Within PBE, a Si_C⁰ center (site 2 of 3) in ordered Sn₀.₂Si₀.₈C in I4̄m2, No. 119 (50-atom cell, from the pure elements) (remark: doubtful: it includes the strain energy of another functional's geometry) is found to have a defect formation energy of 3.48 eV.

Within PET-OMat-S (machine-learned potential), a V_N⁰ center in epsilon-triiron nitride (24-atom cell, Fe-rich) is found to have a defect formation energy of 0.49 eV.

A V_Al⁰ center in ordered In₀.₅Ga₀.₂₅Al₀.₂₅As in R3m, No. 160 (32-atom cell, from the pure elements) was studied in PBEsol, where its defect formation energy equals 3.36 eV.

A V_Mo⁰ center in 2H-molybdenum disulfide (24-atom cell, S-rich) was studied in LDA (remark: doubtful: it includes the strain energy of another functional's geometry), where its defect formation energy equals 3.84 eV.